First-principles data

Within LAK, trigonal CsKGe2Sb2 (#156) (in the unit cell of CsKGe2As2) is found to have a median optical transition energy of 3.625 eV.

monoclinic Ta2O5 (#12) was studied in HSE06+BSE, where its median optical transition energy equals 7.264 eV.

Within r2SCAN+rVV10, rhombohedral H4GeNCl3 (#146) is found to have a median optical transition energy of 7.484 eV.

Within rSCAN, BaLa2PdO5 (P4/mbm) is found to have a median optical transition energy of 7.422 eV.